Y₂HfN₂ (C2/m); HSE06+D3(BJ); volume: 16.0 Å³/atom
ordered Sn₁.₅Ge₀.₅CPb (R3m); HSE06 hybrid DFT; volume: 23.8 Å³/atom